{"formula": "Hg2STe", "sg": "R3m", "case": "Au substituting for Hg (next to 3 S and 1 Te), 1 in 14", "xc": "LAK", "remark": "doubtful: it includes the strain energy of another functional's geometry", "substitution energy E_sub [eV]": 0.6}
{"formula": "GeSi7", "sg": "Pm", "case": "B substituting for Si (site 1 of 7), 1 in 28", "xc": "r2SCAN", "substitution energy E_sub [eV]": 0.8}
{"formula": "ordered In₀.₅Al₀.₅N", "sg": "R3m", "case": "Pb_Al defect, on 1 of 7 sublattice sites", "xc": "MACE-MPA-0 (machine-learned potential)", "substitution energy E_sub [eV]": 4.0}
{"formula": "InGaPAs", "sg": "P3m1", "case": "Cd substituting for In (next to 3 As and 1 P), 1 in 8", "xc": "PBE", "remark": "doubtful: it includes the strain energy of another functional's geometry", "substitution energy E_sub [eV]": 0.6}